HISS gives an O-site vacancy near the SiO$_{2}$ (nitrided)/SiC (4H, polar faces) interface (0.9 Å into the amorphous SiO2 from interface 1, the Si face, (0001), of 4H-SiC against nitrided SiO2) (remark: one site in one model; shallow levels aren't counted) a thermodynamically stable charge state with E$_{F}$ at the 4H-SiC valence band maximum of 2 e.